Mo8W2Nb (C2/m, No. 12) (under biaxial strain of +2.4% in the (001) plane) was studied in r2SCAN meta-GGA, where its density of states within about 0.4 eV of the Fermi level equals 0.534 states/eV per atom, its energy relative to the unstrained cell equals 23.14 meV/atom and its mean in-plane stress, positive in tension equals 9.529 GPa. Within DFT-LDA, VMo3Se4Te4 (Pm, No. 6) is found to have a density of states within about 0.4 eV of the Fermi level of 0.381 states/eV per atom.